{"formula": "CdSeTeZn", "sg": "P3m1", "xc": "DFT (PBE)", "cell volume per atom [Å³ per atom]": 29.7}
{"formula": "Al3Co6NiTaTi", "sg": "Pmm2", "xc": "DFT (PBEsol)", "cell volume per atom [Å³ per atom]": 12.0}